the [TiO(C5H7O2)2(H2O)] species in an aqueous medium (octahedral, singlet, ligand bound by 4 carbonyl O; ligand, in any protonation state: acetylacetonate) was studied in B3LYP-D4/C-PCM with 12 explicit outer waters, where its mean bond length from Ti to the ligand's carbonyl O equals 2.009 Å, its mean bond length from Ti to oxo equals 1.650 Å, its mean bond length from Ti to water equals 2.718 Å, its number of hydrogen bonds donated to the outer waters equals 1 and its number of hydrogen bonds accepted from the outer waters equals 6.